Simulation summary

Task: estimate the LC-ωPBE-D3(BJ)/SMD//B3LYP-D4 result for the reaction of the SiGe model cluster GeH2(OH)-SiH3 with OH⁻ and N(CH3)4⁺ in water that breaks the Ge–Si bond (explicit solvation by 3 extra waters, 1 molar etchant in preassociated form, associative channel) (remark: this method missed its lab check; the change with temperature is unreliable; ωB97M-V's barriers for Ge and SiGe are far above those from measured etch rates).
Answer: decadic logarithm of the Eyring–Polanyi rate per bond in s⁻¹ at 80 °C with the pre-formed etchant complex at 1 mol dm⁻³ -3.2

Q: What does LC-ωPBE-D3(BJ)/SMD//B3LYP-D4 give for the Ge–H bond of GeH2(SiH3)–H, a SiGe cluster model, cleaved by water with NH3 assisting, in water (3 additional explicit water molecules, 1 M etchant, direct pathway without adduct formation) (remark: this method missed its lab check; the change with temperature is unreliable; ωB97M-V's barriers for Ge and SiGe are far above those from measured etch rates)?
A: The log10 of the reaction rate per bond in 1/s from the Eyring equation at 80 °C with 1 M etchant is -9.9.

Task: estimate the r²SCAN-D4/SMD//B3LYP-D4 result for the aqueous cleavage of the Si-Si bond of Si(OH)3-Si(SiH3)2GeH3 (a cluster model of SiGe) by OH⁻ (3 further explicit waters, etchant at 1 mol/L, associative path) (remark: this method missed its lab check; the change with temperature is unreliable).
Answer: log10 of the reaction rate per bond in 1/s from the Eyring equation at 80 °C with 1 M etchant 4.1

Task: estimate the LC-ωPBE-D3(BJ)/SMD//B3LYP-D4 result for the aqueous cleavage of the Sn-O bond of Sn(OH)F2-OSn(OH)3 (a cluster model of SnO2) by HF2⁻ (3 further explicit waters, etchant at 1 mol/L, a path on which the metal first binds the new group) (remark: this method missed its lab check; the change with temperature is unreliable; the metal has fewer neighbors than in many solids, so may react far more easily than its film; the metal may hold too few waters; ωB97M-V's barriers on metals are below measured ones; forms with a further bridge, which can be much lower, were left out).
Answer: log10 of the reaction rate per bond in 1/s from the Eyring equation at 80 °C with 1 M etchant 0.2

Q: What does r²SCAN-D4/SMD//B3LYP-D4 give for Sc-O bond scission in Sc(OH)2(H2O)-OSi(OH)3 (Sc silicate cluster model) by aqueous HF in the presence of H3O⁺ (microsolvated by 3 additional H2O, c(preassociated etchant) = 1 mol/L, entering ligand first adds to the metal center) (remark: this method missed its lab check; the change with temperature is unreliable; the metal has fewer neighbors than in many solids, so may react far more easily than its film; the metal may hold too few waters; ωB97M-V's barriers on metals are below measured ones; forms with a further bridge, which can be much lower, were left out)?
A: The decadic logarithm of the Eyring–Polanyi rate per bond in s⁻¹ at 80 °C with the pre-formed etchant complex at 1 mol dm⁻³ is 5.6.

Task: estimate the ωB97M-V/C-PCM//B3LYP-D4 result for the aqueous oxidation of the Ge-H bond of Ge(GeH3)(SiH3)2-H (a cluster model of SiGe) by HO2⁻ (3 further explicit waters, etchant at 1 mol/L, one-step oxidation) (remark: this method missed its lab check; the change with temperature is unreliable; probably too high, as this functional overestimates saddles with a long O-O bond; ωB97M-V's barriers for Ge and SiGe are far above those from measured etch rates).
Answer: log10 of the reaction rate per bond in 1/s from the Eyring equation at 80 °C with 1 M etchant -9.1

Q: What does r²SCAN-D4/SMD//B3LYP-D4 give for the breaking of the Al-N bond in a cluster model of AlN, Al(NH2)2(NH3)-NHAl(NH2)2(NH3), by HF with H3O⁺ participation in the aqueous phase (microsolvated by 3 additional H2O, c(preassociated etchant) = 1 mol/L, entering ligand first adds to the metal center) (remark: this method missed its lab check; the change with temperature is unreliable; the metal has fewer neighbors than in many solids, so may react far more easily than its film; the metal may hold too few waters; ωB97M-V's barriers on metals are below measured ones; forms with a further bridge, which can be much lower, were left out)?
A: The decadic logarithm of the Eyring–Polanyi rate per bond in s⁻¹ at 80 °C with the pre-formed etchant complex at 1 mol dm⁻³ is 2.4.

Task: estimate the LC-ωPBE-D3(BJ)/SMD//B3LYP-D4 result for H3PO4-assisted hydrolysis of the Si–N bond in the SiBN cluster model SiF3-NHBH2 in aqueous solution (microsolvated by 3 extra waters, 1 mol/L etchant, associative route) (remark: this method missed its lab check; the change with temperature is unreliable; ωB97M-V's Si-N barriers are far below those from measured etch rates).
Answer: log10 of the reaction rate per bond in 1/s from the Eyring equation at 80 °C with 1 M etchant 2.4 and log10 of the reaction rate per bond in 1/s from the Eyring equation at 160 °C with 1 M etchant 2.3

Task: estimate the PBE0-D3(BJ)/SMD//B3LYP-D4 result for H3O⁺-promoted hydrolysis in water of the Zr-O bond in Zr(OSiH3)2(OH)-OSiH3, a cluster model of zirconium silicate (hydrolytic pathway, 1 M etchant, 3 added explicit waters) (remark: this method missed its lab check; the change with temperature is unreliable; the metal has fewer neighbors than in many solids, so may react far more easily than its film; the metal may hold too few waters; ωB97M-V's barriers on metals are below measured ones; forms with a further bridge, which can be much lower, were left out).
Answer: log10 of the reaction rate per bond in 1/s from the Eyring equation at 80 °C with 1 M etchant 5.0 and log10 of the reaction rate per bond in 1/s from the Eyring equation at 160 °C with 1 M etchant 6.6

Q: What does PBE0-D3(BJ)/SMD//B3LYP-D4 give for water-induced Si–Si bond scission in the SiH2(SiH3)-SiH3 cluster model of silicon in aqueous solution (4 additional explicit water molecules, pure water, direct pathway without an adduct) (remark: this method missed its lab check; the change with temperature is unreliable)?
A: The log10(k_Eyring/s⁻¹) per bond at 80 °C in pure water is -6.7 and the log10(k_Eyring/s⁻¹) per bond at 160 °C in pure water is -4.7.

Task: estimate the LC-ωPBE-D3(BJ)/SMD//B3LYP-D4 result for the HO2⁻-mediated cleavage of the Si-N bond of the silicon nitride cluster model Si(NH2)2F-N(SiH3)2 in water, the O-O bond of HO2⁻ staying intact (microsolvated by 3 extra waters, 1 mol/L etchant, associative route) (remark: this method missed its lab check; the change with temperature is unreliable; probably overstates the barrier, as another protonated group would leave first; ωB97M-V's Si-N barriers are far below those from measured etch rates).
Answer: log10 of the reaction rate per bond in 1/s from the Eyring equation at 80 °C with 1 M etchant 1.1

Q: What does ωB97M-V/C-PCM//B3LYP-D4 give for the reaction of the SiGe model cluster Ge(SiH3)2(OH)-SiH3 with OH⁻ and N(CH3)4⁺ in water that breaks the Ge–Si bond (explicit solvation by 3 extra waters, 1 molar etchant in preassociated form, associative channel) (remark: this method missed its lab check; the change with temperature is unreliable; ωB97M-V's barriers for Ge and SiGe are far above those from measured etch rates)?
A: The decadic logarithm of the Eyring–Polanyi rate per bond in s⁻¹ at 80 °C with the pre-formed etchant complex at 1 mol dm⁻³ is -0.8.

Task: estimate the ωB97M-V/C-PCM//B3LYP-D4 result for the aqueous cleavage of the Si-O bond of Si(OH)2F-OSi(OH)3 (a cluster model of SiO2) by F⁻ (1 further explicit water, etchant at 1 mol/L, associative path) (remark: this method missed its lab check; the change with temperature is unreliable; with so few waters the barrier may be far off).
Answer: log10 of the reaction rate per bond in 1/s from the Eyring equation at 80 °C with 1 M etchant 3.0

Q: What does PBE0-D3(BJ)/SMD//B3LYP-D4 give for the aqueous cleavage of the Si-N bond of Si(SiH3)2(NH2)-NHSiH3 (a cluster model of silicon-rich nitride) by water (helped by H3PO4) (microsolvated by 3 extra waters, 1 mol/L etchant, associative route) (remark: this method missed its lab check; the change with temperature is unreliable; probably overstates the barrier, as another protonated group would leave first; ωB97M-V's Si-N barriers are far below those from measured etch rates)?
A: The log10 of the reaction rate per bond in 1/s from the Eyring equation at 80 °C with 1 M etchant is 6.4 and the log10 of the reaction rate per bond in 1/s from the Eyring equation at 160 °C with 1 M etchant is 7.5.